| Crystal | System | Functional | Remark | Fermi level, counted upwards from the conduction band minimum, at which the ion takes two electrons and parts into a neutral O vacancy and a distant ion (charge +1) [eV] |
|---|---|---|---|---|
| F on O's site in amorphous InGaZnO4 of low density (4.75 g/cm³) | at an O site originally bonded to Ga at 1.83 Å, Ga at 1.85 Å, Zn at 1.90 Å | r2SCAN | a learned potential made the glass; not checked against measurements; one site in one model | 0.64 |